Simulation summary

compound	symmetry	observed	method	result
Zr3B4Se	P-6m2	-	PBEsol	calculated density 6.76 g/cm^3; energy relative to competing phases 43 meV/atom; density of states at the Fermi energy 0.12 per eV per atom
NiMn(BO3)2	R-3	-	r2SCAN+U	calculated density 4.49 g/cm^3; energy relative to competing phases -2 meV/atom
ScWC2	P63/mmc	-	r2SCAN	calculated density 9.48 g/cm^3; energy relative to competing phases 19 meV/atom; cohesive energy 7.26 eV atom⁻¹; density of states at the Fermi energy 0.74 per eV per atom
NaLi2Zr3Se4S2	Fddd	-	r2SCAN	calculated density 4.89 g/cm^3; energy relative to competing phases 97 meV/atom; cohesive energy 4.65 eV atom⁻¹; density of states at the Fermi energy 0.38 per eV per atom
Ta4Ru2C	Fd-3m	-	r2SCAN	calculated density 14.82 g/cm^3; energy relative to competing phases 64 meV/atom; cohesive energy 7.91 eV atom⁻¹; density of states at the Fermi energy 0.91 per eV per atom
Li2MgTiO4	Pmn21	-	r2SCAN	calculated density 2.82 g/cm^3; energy relative to competing phases 49 meV/atom; cohesive energy 5.46 eV atom⁻¹
Y2CS	R-3m	-	r2SCAN	calculated density 4.83 g/cm^3; energy relative to competing phases -44 meV/atom; cohesive energy 6.24 eV atom⁻¹
MgO (magnesium oxide)	-	density = 3.581 g/cm³ (halite structure, calculated from X-ray cell), cohesive energy = 1000 kJ/mol (enthalpy of atomization)	r2SCAN	calculated density 3.60 g/cm^3; energy relative to competing phases -1570 meV/atom; cohesive energy 5.25 eV atom⁻¹